Simulation summary

## Sc$_2$Cu$_3$ (I4/mmm)
hybrid DFT (HSE06) results
near-Fermi-level density of states (DOS, window half-width ≈ 0.4 eV): 0.468 states/eV per atom

## TaW$_3$S$_2$Se$_6$ (Pm), point defect Sb$_{\mathrm{Se}}$ (site 5 of 6), sublattice concentration 1/12
HSE06+D3(BJ) results
near-Fermi-level density of states (DOS, window half-width ≈ 0.4 eV): 0.325 states/eV per atom